1T-TiTe2 (space group P-3m1), Co substituting for Ti, 1 in 9 / optB88-vdW (remark: doubtful: it includes the strain energy of another functional's geometry) / substitution energy 2.18 eV
Ga4Al4N7P (space group Cm), neutral P-on-Ga antisite (PGa) (site 3 of 4), 32-site supercell / TASK / calculated widest gap near the Fermi level 0.680 eV / calculated gap between filled and empty levels 0.680 eV
PbCdSe2 (space group P63mc), (10-10) surface, 3.7 Å film / r2SCAN / mean distance to the nearest neighbour 2.656 Å / distance between the film's outermost nuclei 1.365 Å / shortest distance between two atoms 2.582 Å
BaSr2Mg (space group C2/m), Mn replacing Mg (MnMg), 1 out of 8 / HSE06 / density of states within about 0.4 eV of the Fermi level 0.914 states/eV per atom / spin polarisation near the Fermi level -0.58 % / net spin moment of the cell 4.612 μB / largest spin moment on one atom 4.921 μB
Si5C3 (space group P3m1), neutral C-on-Si antisite (CSi) (site 5 of 5), 32-site supercell / rMS-RPBEl / density of states within about 0.4 eV of the Fermi level 0.140 states/eV per atom
CaAuIn (space group Pnma), Pb substituting for In, 12.5% Pb / HSE06 / density of states within about 0.4 eV of the Fermi level 0.373 states/eV per atom
Y6MnAs2 (space group P-62m), (10-10) facet, slab thickness = 20.2 Å / HSE06 / magnetic moment 0.11 μB/atom
Fe2GaSi (space group P4/mmm), In replacing Si (InSi), 1 out of 8 / HISS (remark: doubtful) / net spin moment of the cell 33.28 μB
K2PtBr4 (space group P4/mmm), S replacing Br (SBr), 1 out of 16 / HSE06 / lattice constant a 7.494 Å / lattice constant c 4.387 Å / mean distance from the doped site to its nearest neighbour 2.209 Å / change in volume per atom -0.352 %
InGaAsSb (space group P-4m2), neutral Cu interstitial, 32-atom cell, from the pure elements / LDA (remark: doubtful: it includes the strain energy of another functional's geometry) / formation energy 1.16 eV
Ga4P3Sb (space group I-42m), neutral Ga-on-P antisite (GaP) (site 2 of 2), 32-site supercell / r2SCAN / calculated gap between filled and empty levels 0.000 eV / calculated widest gap near the Fermi level 0.217 eV
La2IrPd (space group Amm2) / r2SCAN / lattice constant a 4.444 Å / lattice constant b 3.993 Å / lattice constant c 11.09 Å / density 9.731 g/cm³ / mean distance to the nearest neighbour 2.984 Å / shortest distance between two atoms 2.969 Å
Ta3Nb2Au (space group P4/mmm), neutral Au vacancy (VAu), 24-site supercell / HISS / density of states within about 0.4 eV of the Fermi level 0.767 states/eV per atom
GdAgSi (space group P-62m) / HSEsol / calculated band gap 0.00 eV
GdPdSb (space group P63mc), (10-10) surface, 11.8 Å film / HSE06 (remark: doubtful: it includes the strain energy of another functional's geometry) / surface energy 1.24 J/m2
Hf3ZrS7Se (space group Pm), neutral S vacancy (site 4 of 7), 24-atom cell / r²SCAN+rVV10 (remark: doubtful: the moment doesn't fit the electron count, so bands are partly filled on this k-mesh) / net spin moment of the cell 1.605 μB / largest spin moment on one atom 0.170 μB
TaW2Mo4 (space group I4mm) / r²SCAN+SOC / density of states within about 0.4 eV of the Fermi level 0.431 states/eV per atom
Mg3La4Y (space group P4/mmm), (110) facet, slab thickness = 5.4 Å / HSE06 / calculated band gap 0.00 eV
MnAl5 (space group P6322), neutral Mn vacancy (VMn), 36-site supercell / r2SCAN / density of states within about 0.4 eV of the Fermi level 0.424 states/eV per atom / spin polarisation near the Fermi level 3.15 % / net spin moment of the cell 8.582 μB / largest spin moment on one atom 2.439 μB
Fr2SbAs2 (space group C2/m) / r2SCAN / hole mass (harmonic mean over directions) 0.606 m_e / energy of mixing from Fr2Sb3 and Fr2As3 in the Fmmm structure 15.94 meV/atom
CdZn3S2Se2 (space group R3m), neutral Zn vacancy (next to 4 S), 32-atom cell, from the pure elements / r2SCAN / formation energy 4.35 eV
W4MoGe5Si5 (space group Cm), neutral Ge vacancy (next to 2 Ge, 3 Si and 5 W), 30-atom cell / r2SCAN / density of states within about 0.4 eV of the Fermi level 0.326 states/eV per atom
LaZn2GeN (space group Cmcm) / AM05 / volume 16.5 Å³/atom
Hf6PtSn (space group Pm-3), neutral Hf-on-Pt antisite, 32-atom cell / SCAN+rVV10 / density of states within about 0.4 eV of the Fermi level 1.051 states/eV per atom
TiHg (space group P4/mmm) / PBEsol / formation energy -0.14 eV/atom
Cs2SiH2F4 (space group C2/m), (010) facet, slab thickness = 5.9 Å / PBEsol / ionization potential 5.37 eV
Sn2PtS6, neutral Sn vacancy (VSn) in a sheet, 27-site supercell / HSE12 / electron affinity 4.29 eV
Ag6GaAl (space group P4/mmm), Li replacing Ag (LiAg) (next to 8 Ag and 4 Ga), 1 out of 24 / r²SCAN+D3(BJ) / substitution energy -0.68 eV
Hf3ZrMn2GaSb2 (space group Amm2) / PET-OMat-S (machine-learned potential) (remark: not the ground state; doubtful: the cell and its end members may not have kept one structure) / energy of mixing from Hf3Zr3GaSb2 and Hf3Mn3GaSb2 in the P-62m structure 46.59 meV/atom
Ca2ZrSnP4 (space group P2/m) / HSE06 / density of states within about 0.4 eV of the Fermi level 0.157 states/eV per atom
Zr3TiTe8 (space group R-3m), sheet, 1-layer / LDA / work function 5.10 eV
Ca2H3Br (space group P-3m1), (11-20) facet, slab thickness = 11.6 Å / LDA / ionization potential 3.62 eV